DFT results

Task: estimate the GGA-PBEsol result for rhombohedral MgSe3TeZn3 (space group R3m).
Answer: hole mass (harmonic mean over directions) 0.255 m_e

Task: estimate the GGA-PBEsol result for Ca2SnO4 (space group Pbam) (+1.5% biaxial strain in the (010) plane) (remark: doubtful).
Answer: hole mass (harmonic mean over directions) 1.905 m_e

Task: estimate the r²SCAN result for cubic Ag2AlF6Na (space group Fm-3m) (remark: doubtful).
Answer: hole mass (harmonic mean over directions) 3.505 m_e

Q: What does GGA-PBEsol give for La3NbO7 (space group Pnma) (+2.4% biaxial strain in the (100) plane, other dimensions held)?
A: The hole mass (harmonic mean over directions) is 3.364 m_e, the energy relative to the unstrained cell is 13.37 meV/atom and the mean in-plane stress, positive in tension is 5.727 GPa.